Calculated properties

Within r2SCAN ΔSCF on r2SCAN+rVV10 geometries, an N atom (bonded to N) of intact adsorbed N2O on hydroxylated monoclinic HfO2(001) surface (7.6 bridging OH/nm²) (coverage 0.95 per nm²) (remark: not checked against measurements) is found to have an initial-state part of the N 1s shift (relative to N bonded to N in gaseous N2O) of 0.82 eV.